Task: estimate the HSE06 result for UFe6Ge6 (space group P6/mmm) (remark: doubtful).
Answer: E_f -0.19 eV per atom

Q: What does GGA-PBEsol give for ScAl3B2N6 (space group P3m1) (10 GPa)?
A: The electron effective mass is 0.93 m_e.

Q: What does r²SCAN give for GaAl4PAs4 (space group Imm2)?
A: The polycrystalline longitudinal elastic wave velocity v_l is 6.113 km/s, the polycrystalline shear wave velocity is 3.524 km/s and the θ_D^el is 413.6 K.

Q: What does GGA-PBEsol give for K2BiRuO6 (space group Fm-3m)?
A: The computed energy band gap is 0.00 eV.

Task: estimate the rVV10 result for HfTi2SnS8 (space group P3m1).
Answer: electron effective mass 1.09 m_e

Q: What does r²SCAN give for Cu2InGaS4 (space group I-42m)?
A: The lowest photon energy hν with α ≥ 10 μm⁻¹ is 2.108 eV, the R at 589 nm is 25.39 %, the optical constant n at 589 nm is 2.948, the imaginary refractive index (589 nm) is 0.466, the optical constant n at 193 nm is 2.304 and the imaginary refractive index (193 nm) is 1.686.

Q: What does r²SCAN give for Zn4S2SeTe (space group Pm) ((001) in-plane biaxial strain of -0.8%)?
A: The V/N is 22.3 Å3/atom.

Q: What does GGA-PBEsol give for LiTiCoSn (space group F-43m) (remark: without LO-TO splitting)?
A: The highest-frequency Γ mode without LO–TO splitting is 461 cm⁻¹.

Q: What does HISS give for K5AgO2Se (space group P4/mmm)?
A: The computed smallest direct gap is 3.384 eV and the harmonic average of the effective mass of holes over crystal directions is 1.591 m_e.

Task: estimate the LDA result for Sn2ZrSe5Te (space group P3m1) (remark: doubtful: it includes the strain energy of another functional's geometry).
Answer: E_f -0.63 eV per atom

Task: estimate the HSE06 result for KAlHfTiO6 (space group F-43m) (remark: doubtful: it includes the strain energy of another functional's geometry).
Answer: E_f -2.22 eV per atom

Task: estimate the HSE06 result for Co5Ge (space group P-3m1).
Answer: V/N 12.0 Å3/atom